With r2SCAN, we obtain for the (2 1 1) surface of MgCuZn (space group Imma) a work function of 4.14 eV.
With r2SCAN, we obtain for the (1 0 1) surface of Sc₃ReC₄ (space group Immm) a work function of 2.97 eV.
Calculations on the (1 1 0) surface of Bi₂PtO₄ (space group P4/ncc) with r2SCAN yield a work function of 2.24 eV.
With r2SCAN, we obtain for the (1 1 -3) surface of ScTi₈O₆ (space group P2/m) a work function of 3.40 eV.
With r2SCAN, we obtain for the (3 1 -1) surface of Pd₇B₄ (space group C2/c) a work function of 4.55 eV.
With r2SCAN, we obtain for the (103) surface of TbIr2Si2 (space group P4/nmm) a work function of 4.31 eV.
With r2SCAN, we obtain for the (0 1 0) surface of Mg₆AgGa₃ (space group P2₁/m) a work function of 3.75 eV.
Calculations on the (30-32) surface of NiZn₂ (space group P-62m) (without spin polarization) with r2SCAN yield a work function of 4.54 eV.
With r2SCAN, we obtain for the (10-10) surface of Ti₂InN MAX phase a work function of 3.86 eV.
With r2SCAN+rVV10, we obtain for the (10-11) surface of La₂YO₃ (space group P-3m1) a work function of 2.67 eV.
With r2SCAN, we obtain for the (1 1 1) surface of TaZnGa₂ (space group P4/mmm) a work function of 4.50 eV.
Calculations on the (001) surface of NbMoAs2S4 (space group P-1) with r2SCAN yield a work function of 6.17 eV.
With r2SCAN, we obtain for the (0 1 3) surface of FeNiP (space group Pnma) a work function of 4.63 eV.
Calculations on the (10-12) surface of GaHf₃N₂ (space group P6₃/mmc) with r2SCAN yield a work function of 3.49 eV.
Calculations on the (0 1 0) surface of KNiIn₄ (space group Cmcm) (without spin polarization) with r2SCAN yield a work function of 3.74 eV.
With r2SCAN, we obtain for the (30-32) surface of DyNiTl (space group P-62m) (without spin polarization) a work function of 3.63 eV.